Calculated properties

crystal  symmetry  method  result
triclinic InPO4·H2O  P-1, #2  DFT-r2SCAN  elastic stiffness C45 0.3 GPa; elastic stiffness C46 0.3 GPa; elastic stiffness C56 -2.9 GPa
orthorhombic AgBiSnS4  Imma, #74  r²SCAN+rVV10  elastic stiffness C11 92.9 GPa; elastic stiffness C12 40.7 GPa; elastic stiffness C13 53.9 GPa; elastic stiffness C22 90.7 GPa; elastic stiffness C23 58.8 GPa; elastic stiffness C33 81.6 GPa